First-principles data

crystal	space group	functional	result
hexagonal MnPtGa	P63/mmc	DFT-PBE	spin moment of Mn 3.61 μB
TiNiSb	F-43m	r²SCAN+rVV10, corrected for spin-orbit coupling	energy of formation -0.56 eV per atom